Computed values

| crystal | space group | method | calculated bandgap [eV] |
|---|---|---|---|
| ZrRuIrGa | Pmmm | HSEsol | 0.00 |